Calculated properties

Ru(Me-amd)2(CO)2 adsorbed on Al-terminated RuAl(100) precovered with 22.3 Ru per nm², 1.61 nm² cell, Me-amd: N,N'-dimethylacetamidinate; rev-vdW-DF2 (remark: this method missed its lab check on clean surfaces; an adsorbed state may be short-lived; the search may have missed a lower arrangement of the layer; it binds differently on the clean surface); ΔE_ads relative to the clean surface (positive = weaker adsorption): -4.52 eV